Calculated properties

(100) Al3Ru4Mo surface (space group I4/mmm), 8.5-Å-thick slab
functional: HISS
calculated bandgap: 0.00 eV

(110) HgYb surface (space group Pm-3m), 13.0-Å-thick slab
functional: PBEsol
calculated bandgap: 0.00 eV

FeCoSi (space group Pnma)
functional: PBEsol
calculated bandgap: 0.00 eV

YCaS2, (110)-oriented film, ~11 Å thick ({100} of the parent cubic lattice), outermost Ca replaced by Sr
functional: AM05
calculated bandgap: 0.00 eV

Ag2CuNi4Co5 (space group Cm)
functional: BEEF-vdW
calculated bandgap: 0.00 eV

Al2AsSb (space group P3m1)
functional: LDA
calculated bandgap: 0.44 eV

W8Ta2Ti (space group C2/m)
functional: r²SCAN+SOC
calculated bandgap: 0.00 eV

NiAg2Zn5 (space group I4/mmm), (100) surface, 8.0 Å film
functional: HSE06
calculated bandgap: 0.00 eV

(100) Cu2MgSiS4 surface (space group I-42m), 8.1-Å-thick slab
functional: HSE06
calculated bandgap: 1.84 eV
measured: bulk Cu2MgSiS4 (orthorhombic, Pmn21): band gap = 3.2 eV

(11-20) RbCsO surface (space group R3m), 4.1-Å-thick slab
functional: HSE06
calculated bandgap: 1.47 eV

(110) ZnAg2Mg surface (space group Fm-3m), 9.0-Å-thick slab
functional: vdW-DF3-opt2
calculated bandgap: 0.00 eV

La3Co3Bi (space group P63/m), (0001) surface, 8.5 Å film
functional: r2SCAN
calculated bandgap: 0.00 eV